| Compound | Symmetry | Method | Remark | Formation energy [eV/atom] |
|---|---|---|---|---|
| trigonal SnGe6Si | P3m1 | r2SCAN meta-GGA | - | 0.06 |
| monoclinic In3Ga3Sb5P | Cm | r2SCAN meta-GGA | - | -0.21 |
| HfWSn | I4/mmm | rev-vdW-DF2 | - | 0.07 |
| cubic ZrMoCo4 | F-43m | optB88-vdW | - | -0.13 |
| orthorhombic Sr2PtAl | Amm2 | r2SCAN meta-GGA | - | -0.66 |
| Y3NbRu4 | P4/mmm | PET-OMat-S (machine-learned potential) | - | -0.29 |
| hexagonal ZrNiSi | P-62m | r2SCAN meta-GGA | - | -0.86 |
| Pb2Ge3 | R3m | DFT-LDA | doubtful: it includes the strain energy of another functional's geometry | 0.24 |
| tetragonal Mn2Pt3 | I4/mmm | OFR2 | not the ground state | -0.37 |
| cubic LiTcF6 | Fm-3m | AM05 | - | -2.29 |
| Sb4S3SeTe2 | R3m | r²SCAN+D3(BJ) | - | -0.22 |
| orthorhombic SnGe2Si5 | Pmm2 | optB88-vdW | - | 0.08 |
| cubic Na3AgBr3I | Pm-3m | r2SCAN meta-GGA | - | -1.45 |
| cubic LiAlGe | F-43m | MS2 | - | -0.32 |
| rhombohedral Sr2Au3Sn | R-3m | r²SCAN+D3(BJ)-ATM+SOC | - | -0.66 |
| WZn | P21/m | r2SCAN meta-GGA | - | 0.18 |